First-principles data

Q: What does G0W0 from r2SCAN give for Er2ZrS5 (Pnma, orthorhombic) (remark: 4f levels left out)?
A: The least direct gap by G0W0 from r2SCAN is 2.39 eV and the excess of the least direct gap over the band gap by G0W0 from r2SCAN is 0.00 eV.

Task: estimate the hybrid DFT (HSE06) result for TlBa2NbO6 (C2/m, monoclinic).
Answer: net magnetic moment 0.00 μB per atom